DFT results

Ga2AlSb3 (gallium aluminum antimonide) (P3m1) was studied in PET-MAD-S 1.6+D3(BJ) (machine-learned potential), where its volume equals 28.6 Å³/atom.